Simulation summary

Q: What does optB88-vdW//rev-vdW-DF2 give for Ru(acac)2(CO)2 adsorbed on Ru(0001) precovered with 7.5 O per nm² (1.59 nm² cell, acac: acetylacetonate) (remark: the same calculation in rev-vdW-DF2 missed its lab check on clean surfaces)?
A: The adsorption energy ΔE_ads (exothermic negative) is -1.96 eV and the change in adsorption energy relative to the clean surface (positive = weaker binding) is 0.80 eV.

Q: What does PBEsol on r2SCAN geometries give for vacancy-assisted Rh migration in cubic aluminium (Al) in Fm-3m, #225 (on the Al sublattice, in a pair with one Al vacancy) (remark: the same calculation in r2SCAN missed its lab check on differences between solutes)?
A: The Ea for diffusion, equilibrium cv is 2.13 eV and the activation energy of diffusion at a fixed vacancy concentration is 1.44 eV.

Task: estimate the r2SCAN+rVV10//rev-vdW-DF2 result for dissociation of adsorbed Co(CH3N(CH3)CH2CHN(CH3)CH3) into adsorbed Co and adsorbed CH3N(CH3)CH2CHN(CH3)CH3 on Co/Si-terminated CoSi2(110) (remark: the same calculation in rev-vdW-DF2 missed its lab check).
Answer: energy barrier for the surface reaction from the adsorbed initial state 0.41 eV

Task: estimate the optB86b-vdW result for a parallel bilayer of GaS in AbbA BccB stacking (at -2% biaxial strain, sites lettered from the bottom, anions in capitals) (remark: not checked against measurements).
Answer: valence band maximum with respect to the top-surface vacuum level -6.251 eV and conduction band minimum relative to the top vacuum level -3.972 eV

Q: What does harmonic transition-state theory on RPBE//rev-vdW-DF2 give for the elementary step Rh(cyclo[C(CH2)CHCHCHCH])(CHD)* → Rh(CHD)* + cyclo[C(CH2)CHCHCHCH]* over Rh(100) (chd: 1,3-cyclohexadiene)?
A: The log10 of the reverse rate coefficient in s⁻¹ per surface site at 300 °C, for unit coverages of the reacting species is 8.6.

Task: estimate the r2SCAN+rVV10 result for a B atom (in B2H3; bonded to 2 H and B, and to 2 Pt of the surface; one of 2 alike) of reacted B2H6 (split into B2H3 (on Pt) and 3 × H (on Pt)) on bare Pt(111) slab (0.94 nm⁻² coverage) (remark: other products may be lower).
Answer: smallest bond length d(B–H) 1.20 Å, longest B–H bond 1.33 Å, d(B–B) 1.85 Å, minimum adsorbate–substrate bond length d(B–Pt) 2.09 Å, length of the longest bond from boron to surface platinum 2.13 Å and height relative to the topmost heavy atom of the surface before adsorption 1.7 Å

Q: What does r²SCAN give for cleavage along a (100) plane doped with Pt at Ti sites in cubic titanium(III) nitride (TiN) in Fm-3m, #225 (Pt at 2.79 atoms per nm² = 1 per 4 primitive cells of the plane, no net charge, cut between atomic planes spaced 2.12 Å, Ti+N on both sides, relaxed cleaved surface carrying Pt)?
A: The QTAIM atomic charge q(Pt) is 0.52 e, the d_min(Pt-N) is 2.181 Å and the height of platinum relative to the outermost substrate atom is 0.29 Å.

Task: estimate the HSE result for Ga on Zr's site next to Nb on Zr's site in monoclinic ZrO2 in P21/c (charge -1, spin 1/2, about C1 symmetry, nucleus: Ga with 5 O at 1.93 to 2.09 Å, part of the defect, 3.15 Å from the atom with the most spin).
Answer: N↑ − N↓ in the atom's Voronoi cell 0.005 electrons, s contribution to the site's PAW-sphere spin magnetisation 0.005 electrons and spin-up minus spin-down p occupation in the atom's PAW sphere 0.001 electrons